{"formula": "Rh(211): Rh(CH3C(O)CHC(CH2)O)(CO)2* -> Rh(CO)2* + CH3C(O)CHC(CH2)O*", "xc": "rev-vdW-DF2", "remark": "an earlier saddle may be higher", "breaking Rh-O bond distance at the TS [angstrom]": 3.41, "magnitude of the imaginary frequency at the transition state in the rigid-slab approximation [cm⁻¹]": 43, "transition-state net Bader charge of the adsorbate [e]": -0.99, "zero-point vibrational energy correction to the forward reaction barrier [eV]": 0.00}